DFT results

When SnHfSe2Te2 (space group No. 156) (at 1.5 gigapascals) is calculated with r²SCAN+D3(BJ), the average DOS within approximately ±0.4 eV of the Fermi level is 0.208 states/eV per atom. We ran rev-vdW-DF2 on VTi3S3Se5 (space group No. 156) (+3% strain applied along the [1-100] axis) and found that its average DOS within approximately ±0.4 eV of the Fermi level is 0.520 states/eV per atom, its spin polarisation near the Fermi level is -9.21 %, its highest spin magnetic moment among all atomic sites is 0.718 μ_B, its energy difference ΔE with respect to the unstrained lattice is 6.413 meV per atom and its σ_uniaxial (tensile > 0) is 3.423 GPa. When Si8Ge3C3Sn2 (space group No. 6) is calculated with SCAN+rVV10, the average DOS within approximately ±0.4 eV of the Fermi level is 0.102 states/eV per atom. We ran rVV10 on SnTaMo2S8 (space group No. 38) and found that its average DOS within approximately ±0.4 eV of the Fermi level is 0.430 states/eV per atom. When Al3CoTa2 (space group No. 194) is calculated with mBEEF, the average DOS within approximately ±0.4 eV of the Fermi level is 0.630 states/eV per atom. We ran hybrid DFT (HSE06) on Ti8AsP3Sb4 (space group No. 139) and found that its average DOS within approximately ±0.4 eV of the Fermi level is 0.366 states/eV per atom. We ran hybrid DFT (HSE06) on RhCrV2Ta2 (space group No. 8) and found that its average DOS within approximately ±0.4 eV of the Fermi level is 0.441 states/eV per atom. When WNbSeTe3 (space group P3m1) (+2.25% shear strain between [1-100] and [11-20]) is calculated with DFT (r2SCAN), the average DOS within approximately ±0.4 eV of the Fermi level is 0.461 states/eV per atom. When BiNi2SbAs2 (space group No. 4) (using the Pt2BiSbAs2 cell parameters) is calculated with DFT (r2SCAN), the average DOS within approximately ±0.4 eV of the Fermi level is 0.473 states/eV per atom. When Sn4ZnAlIn4Mg2 (space group No. 23) (under biaxial strain of -1% in the (010) plane) is calculated with hybrid DFT (HSE06), the average DOS within approximately ±0.4 eV of the Fermi level is 0.310 states/eV per atom and the average in-plane normal stress (+ tensile, − compressive) is -1.011 GPa. We ran r²SCAN+SOC on Ni9TiZrY (space group No. 160) (under biaxial strain of +2% in the (0001) plane) and found that its average DOS within approximately ±0.4 eV of the Fermi level is 1.051 states/eV per atom, its energy difference ΔE with respect to the unstrained lattice is 10.40 meV per atom and its average in-plane normal stress (+ tensile, − compressive) is 6.070 GPa. We ran DFT (PBEsol) on MgMnRu4Ga2 (space group P4/mmm) (P4/mmm order with 67% unlike pairs) and found that its average DOS within approximately ±0.4 eV of the Fermi level is 0.850 states/eV per atom, its spin polarisation near the Fermi level is 12.88 %, its highest spin magnetic moment among all atomic sites is 2.504 μ_B and its relative energy vs. the P4/mmm ordering with 100% heteroatomic pairs is 9.551 meV per atom.